Calculated properties

transition-state theory on HSE06-D3(BJ)//r2SCAN+rVV10 run on amorphous HfO2 film surface with an areal OH density of 6.7/nm², (dimethylamino)dimethyl(3,3,3-trifluoropropyl)silane adsorbed, A = 1.19 nm², P = 10 Pa (remark: not checked against measurements; one patch of a glass that a learned potential made) finished: log10 of the equilibrium fractional coverage by the intact molecule, ignoring reactions (250 °C) = -3.4
transition-state theory on r2SCAN+rVV10 run on clean Ru(0001) surface, H2 adsorbed on a full inhibitor layer of butanoic acid (bound by nPrCOOH → C4H7O2* + ½ H2; 6.3 per nm²), A = 1.57 nm², P = 10 Pa (remark: this method missed its lab check on layers' densities and losses) finished: log10 of the equilibrium fractional coverage by the intact molecule, ignoring reactions (250 °C) = -6.4
transition-state theory on r2SCAN+rVV10 run on clean W(110) surface, reaction [C4H9S]* + ZrCl4 → Cl* + [C4H9S]ZrCl3 at a full inhibitor layer of butanethiol (bound by BuSH → C4H9S* + ½ H2; 6.1 per nm²), A = 1.48 nm², P = 10 Pa (remark: not checked against measurements; from a constrained structure, not a true saddle; the final products' energy is unknown; the top may be a constrained point on the way into the layer; with estimated vibrations) finished: log10 of the net rate per site in s⁻¹, ignoring competing reactions (150 °C) = -41.6, log10 of the net rate per site in s⁻¹, ignoring competing reactions (250 °C) = -33.7, log10 of the net rate per site in s⁻¹, ignoring competing reactions (350 °C) = -28.3
rev-vdW-DF2//r2SCAN+rVV10 run on bare TiN(100) surface, reaction Mn(iPr-amd)2 → Mn(iPr-amd)* + iPr-amd* (Mn(iPr-amd)2 = bis(N,N'-diisopropylacetamidinato)manganese), simulation cell cross-section 1.78 nm² (remark: r2SCAN+rVV10 missed its lab check on barriers; from a constrained structure, not a true saddle) finished: activation barrier (from the adsorbed state) = 0.94 eV, transition-state energy (relative to the separated reactants) = -1.19 eV